DFT results

beta-tungsten diphosphide (-2% isotropic strain within the (001) plane) was studied in DFT-r2SCAN, where its mean density of states in a window of roughly ±0.2 eV centred on E$_{F}$ equals 0.148 states/eV per atom, its elastic strain energy equals 16.06 meV/atom and its mean in-plane stress (negative in compression) equals -8.957 GPa. Within MS1, tetragonal TiHf$_{2}$Sb in P4/mmm is found to have a mean density of states in a window of roughly ±0.2 eV centred on E$_{F}$ of 0.710 states/eV per atom, a mean Fermi velocity ⟨v$_{F}$⟩ of 3.413 10⁵ m/s, a degree of spin polarisation around E$_{F}$ of 7.00 % and a max. atomic spin moment m$_{s}$ of 1.011 Bohr magnetons.